Calculations on a near-interfacial H_i defect in the a-HfO$_2$/single-layer WSe$_2$ heterostructure (0.4 Å from interface 2 on the monolayer WSe$_2$ side, q = +1: bonded to 1 O, q = -1: bonded to 2 Hf) with HSE06+D3(BJ) (remark: one site in one model; a metastable level; its depth differs with its charge; this method missed its lab check) yield a defect level (0/-1) above the valence band edge of monolayer WSe$_2$ of 0.10 eV, a (0/-1) transition level below the conduction band minimum of monolayer WSe$_2$ of 1.65 eV, a 0/-1 CTL referenced to the VBM of amorphous HfO$_2$ of 2.38 eV and an E$_{CBM}$(a-HfO$_2$) − ε(0/-1) of 3.17 eV. Calculations on an N vacancy in the interfacial region of the h-BN/ML-WSe$_2$ stack (1.9 Å into the h-BN from interface 1, at a site bonded to 3 B) with HSE06+D3(BJ) (remark: one site in one model; includes a wider rearrangement of the stack; not converged with the cell's size; this method missed its lab check) yield a defect level (+1/0) above the valence band edge of monolayer WSe$_2$ of 1.67 eV, a (+1/0) transition level below the conduction band minimum of monolayer WSe$_2$ of 0.08 eV, a transition level above valence band of h-BN (+1/0) of 3.19 eV and a transition level below conduction band of h-BN (+1/0) of 2.33 eV. Calculations on an O vacancy near the a-Al$_2$O$_3$/monolayer-WSe$_2$ interface (site in the amorphous Al$_2$O$_3$ film, 1.7 Å off interface 1, CN = 3 (Al)) with HSE06+D3(BJ) (remark: one site in one model; not converged with the cell's size; a lower structure may be missing; this method missed its lab check) yield a defect level (+2/0) above the valence band edge of monolayer WSe$_2$ of 0.14 eV, a (+2/0) transition level below the conduction band minimum of monolayer WSe$_2$ of 1.61 eV, a +2/0 CTL referenced to the VBM of amorphous Al$_2$O$_3$ of 2.53 eV and an E$_{CBM}$(a-Al$_2$O$_3$) − ε(+2/0) of 2.91 eV.